Simulation summary

compound, system, method, result
gaseous PCl2(OtBu)⁺, "doublet, cation of: (tert-butoxy)dichlorophosphine", ωB97X-D3(BJ), Hirshfeld partial charge on phosphorus 0.48 e; minimum Hirshfeld atomic charge q(Cl) 0.12 e; highest net charge on an individual chlorine atom from Hirshfeld population analysis 0.14 e; t-butoxide ligand charge (Hirshfeld) 0.27 e; Hirshfeld spin population ρ_spin(P) 0.54; lowest Hirshfeld spin population on a single Cl atom 0.14
gaseous POI2⁻, "singlet, anion of: diiodooxophosphorus", ωB97X-D3(BJ), Hirshfeld partial charge on phosphorus 0.15 e; Hirshfeld partial charge on oxygen -0.42 e; Hirshfeld charge q(I) per atom -0.37 e
gaseous PCl2(NEt2), name: dichloro(diethylamino)phosphine, ωB97X-D3(BJ), Hirshfeld partial charge on phosphorus 0.22 e; minimum Hirshfeld atomic charge q(Cl) -0.14 e; highest net charge on an individual chlorine atom from Hirshfeld population analysis -0.11 e; total Hirshfeld charge of the N(C2H5)2 fragment 0.03 e
gaseous POCl⁺, "doublet, cation of: chlorooxophosphorus", ωB97X-D3(BJ), Hirshfeld partial charge on phosphorus 0.78 e; Hirshfeld partial charge on oxygen -0.09 e; Hirshfeld partial charge on chlorine 0.30 e; Hirshfeld spin population ρ_spin(P) 0.47; Hirshfeld spin population ρ_spin(O) 0.31; Hirshfeld spin population ρ_spin(Cl) 0.22
gaseous P(SiH3)⁺, "doublet, rearranged, cation of: (silyl)phosphorus", ωB97X-D3(BJ), Hirshfeld partial charge on phosphorus 0.28 e; Hirshfeld spin population ρ_spin(P) 0.70
gaseous P(CF3)2⁺, "singlet, rearranged, cation of: bis(trifluoromethyl)phosphorus", ωB97X-D3(BJ), Hirshfeld partial charge on phosphorus 0.42 e
gaseous PS, name: phosphorus monosulfide, ωB97X-D3(BJ), Hirshfeld partial charge on phosphorus 0.10 e; Hirshfeld partial charge on sulfur -0.10 e; Hirshfeld spin population ρ_spin(P) 0.69; Hirshfeld spin population ρ_spin(S) 0.31
gaseous PF2Cl, name: chlorodifluorophosphine, ωB97X-D3(BJ), Hirshfeld partial charge on phosphorus 0.35 e; Hirshfeld charge q(F) per atom -0.13 e; Hirshfeld partial charge on chlorine -0.09 e
gaseous PO2H⁻, "doublet, anion of: hydridodioxophosphorus", ωB97X-D3(BJ), Hirshfeld partial charge on phosphorus 0.09 e; Hirshfeld charge q(O) per atom -0.51 e; Hirshfeld partial charge on hydrogen -0.07 e; Hirshfeld spin population ρ_spin(P) 0.55; per-atom O Hirshfeld spin population 0.17; Hirshfeld spin population ρ_spin(H) 0.11
gaseous P(OMe)⁺, "doublet, cation of: methoxophosphorus", ωB97X-D3(BJ), Hirshfeld partial charge on phosphorus 0.72 e; methoxo ligand charge (Hirshfeld) 0.28 e; Hirshfeld spin population ρ_spin(P) 0.86; Hirshfeld spin population on the methoxo ligand 0.14
gaseous PO(OMe)⁻, "doublet, anion of: methoxooxophosphorus", ωB97X-D3(BJ), Hirshfeld partial charge on phosphorus -0.16 e; Hirshfeld net atomic charge of the lone O substituent at the central P -0.51 e; methoxo ligand charge (Hirshfeld) -0.33 e; Hirshfeld spin population ρ_spin(P) 0.69; Hirshfeld spin on the terminal O bound directly to the central P 0.21; Hirshfeld spin population on the methoxo ligand 0.10
gaseous PHCl2, name: dichlorophosphine, ωB97X-D3(BJ), Hirshfeld partial charge on phosphorus 0.18 e; Hirshfeld partial charge on hydrogen 0.00 e; Hirshfeld charge q(Cl) per atom -0.09 e